Calculated properties

When Ti3Ga3Al2 (space group Pmmm) is calculated with r2SCAN, the elastic Debye temperature θD is 508.6 K.

We ran AM05 on SrIrFe (space group Imma) and found that its density of states within about 0.2 eV of the Fermi energy is 0.906 states/eV per atom, its electron spin polarization in an energy window around EF is -56.92 % and its highest spin magnetic moment among all atomic sites is 2.622 Bohr magnetons.

When Co2WAl2 (space group I4/mmm) is calculated with PET-OMat-S (machine-learned potential) (remark: without LO-TO splitting), the highest-frequency Γ mode without LO–TO splitting is 499 cm⁻¹.

We ran PBEsol on Sc4Ag2MgAl (space group R-3m) and found that its formation energy per atom is -0.25 eV atom⁻¹.